DFT results

CdS (P3m1), on the lattice of HgS by DFT-PBEsol -> hole mass (harmonic mean over directions) 0.313 m_e [experiment: unstrained CdS (P63mc): hole mass = 0.8 m_e (density-of-states)]
Mg2YSbO6 (R3), shear strain of +1.2% between the [0001] and [1-100] directions by HSEsol (remark: doubtful) -> hole mass (harmonic mean over directions) 3.276 m_e
Pb3CdSe2Te2 (R-3m), same cell size and shape as Pb3ZnSe2Te2 by DFT-PBEsol -> hole mass (harmonic mean over directions) 0.481 m_e
C5H4P2O3Se2 (P-1), 2 GPa by r2SCAN+D4 -> hole mass (harmonic mean over directions) 1.625 m_e